RPBE//rev-vdW-DF2 predicts that the reaction BH<sub>3</sub>* + I* → BH<sub>2</sub>* + HI* on Mo(321) precovered with 6.3 I per nm² (1.11 nm² cell) (remark: the barrier may be too high, as the path starts above the reactants' lowest state; the layer rearranges into a higher form than its reference, and a lower one may exist) has an activation barrier from the separately adsorbed reactants of 2.27 eV and an energy of the transition state less that on the clean surface, both relative to the gas of 1.52 eV.
optB88-vdW//rev-vdW-DF2 predicts that CH<sub>2</sub>CHCHCH* + O* -> CH<sub>2</sub>CHCCH* + OH* on Ir (100) (remark: the same calculation in rev-vdW-DF2 missed its lab check) has an activation barrier from the separately adsorbed reactants of 1.39 eV.
r2SCAN+rVV10//rev-vdW-DF2 predicts that the reaction Ru(cymene)(tmm)* + O* → Ru(cyclo[C(C(CH3)2)CHCHC(CH3)CHCH])(tmm)* + OH* on Ru(0001) precovered with 5.0 O per nm² (1.59 nm² cell, cymene: p-cymene, tmm: trimethylenemethane) (remark: the same calculation in rev-vdW-DF2 missed its lab check on clean surfaces' barriers) has an activation barrier from the separately adsorbed reactants of 1.73 eV.
optB88-vdW//rev-vdW-DF2 gives the reaction cyclo[C(CHCH)CH(O)CHCHCH]* + O* → cyclo[C(CHC)CH(O)CHCHCH]* + OH* on Rh(100) (remark: the same calculation in rev-vdW-DF2 missed its lab check) an activation barrier from the separately adsorbed reactants of 0.85 eV.